compound	symmetry	case	functional	remark	result	experimental value
FeCuBi2O6	R3	-	r2SCAN	not the ground state; doubtful	theoretical occupied-unoccupied gap 0.154 eV	-
Ru3RhPt	P3m1	Pd_Rh (next to 6 Rh and 6 Ru), dopant: Pd, 25%	r²SCAN+D3(BJ)-ATM	-	average DOS within approximately ±0.4 eV of the Fermi level 1.040 states/eV per atom	-
BaNiSi	P4/nmm	-	r2SCAN	-	average volume per atom 27 Å^3/atom	-
BiInO3	R3c	Ge substituting for Bi, 1 in 8	DD-r²SCANH	doubtful	theoretical maximum gap around the Fermi energy 2.646 eV	-
MgScGa	F-43m	(110) surface, 6.8 Å film	HSE06	doubtful: it includes the strain energy of another functional's geometry	specific surface energy 1.1 J m-2	-
BeZnTe2	P3m1	-	HSE06	-	theoretical maximum gap around the Fermi energy 2.561 eV; theoretical occupied-unoccupied gap 2.561 eV	-
C40 chromium disilicide	-	Fe_Si, 1 in every 18 substituted	N12-SX	doubtful: the moment doesn't fit the electron count, so bands are partly filled on this k-mesh	theoretical occupied-unoccupied gap 0.000 eV; net spin magnetization integrated over the cell 4.25 μB; largest on-site spin moment 2.663 μB	-
PdRhSe3	R-3	-	r2SCAN	-	average DOS within approximately ±0.4 eV of the Fermi level 0.522 states/eV per atom	-
ordered Pt3Al0.5Ga0.5	I-42m	-	PBEsol	-	average DOS within approximately ±0.4 eV of the Fermi level 0.521 states/eV per atom; Pt3Al–Pt3Ga mixing energy (I4/mcm endmembers as reference) 1.892 meV/atom	-
ScHf3Al8	P3m1	Sc_Hf^0 (next to 12 Al, 3 Hf and 1 Sc), simulation box of 36 atoms	PBEsol	-	average DOS within approximately ±0.4 eV of the Fermi level 0.439 states/eV per atom	-
TaW2	C2/m	-	PBEsol	-	average volume per atom 16 Å^3/atom	-
B2 VRu	Pm-3m	(110) surface, 8.4 Å film	WC	-	theoretical bandgap 0.0 eV	bulk VRu (CsCl type, Pm-3m): band gap = 0 eV (a metal, no gap)
barium zinc oxide	Cmcm	-	HSE06+BSE	-	index of refraction at 589 nm (excitons included) 2.114	-
ordered Hf0.6Ti0.4S2	C2/m	-	r2SCAN	-	theoretical bandgap 0.7 eV	-
ZrNbV2Ge2	P4mm	Cr_Nb, 1 in every 4 substituted	r2SCAN	-	average DOS within approximately ±0.4 eV of the Fermi level 0.502 states/eV per atom; spin polarization P close to the Fermi level 8.12 %; net spin magnetization integrated over the cell 2.655 μB; largest on-site spin moment 3.354 μB	-
TiW2	Fd-3m	neutral Ti-on-W antisite, 24-atom cell	r2SCAN	-	average outward relaxation of the first-neighbor shell around the defect 0.003 Å; maximum change in position of a host atom 0.011 Å	-
HfSc2Pt2Ag3	Amm2	-	PBEsol	-	formation energy -0.7 eV atom⁻¹	-
Y4Ge2N(001)	I4/mmm	7.5 Å thick layer	HSE06	-	average DOS within approximately ±0.2 eV of the Fermi level 0.629 states/eV per atom	-
spinel nickel orthogermanate	-	Se_Ge, 1 in every 8 substituted	TM	-	net spin magnetization integrated over the cell 32 μB; largest on-site spin moment 1.624 μB	-
Cu2CdSiSe4	Pmn2_1	Au_Cd, 1 in every 4 substituted	LDA	doubtful: it includes the strain energy of another functional's geometry	substitutional energy 1.4 eV	-
MnFe2Ga	Immm	-	LDA	doubtful: it includes the strain energy of another functional's geometry	formation energy 0.0 eV atom⁻¹	-
In2Al5GeSb6	P1	closely spaced dopants	PET-OMat-S+D3(BJ) (machine-learned potential)	-	pair interaction energy E_int (negative values indicate attraction) 0.309 eV	-
Sn5Ge7	P3m1	B_Ge (site 1 of 7), 1 in every 21 substituted	PBEsol	doubtful	substitutional energy 1.5 eV	-
Al2Ga2NPAs2	C2	-	AM05	-	formation energy -0.4 eV atom⁻¹	-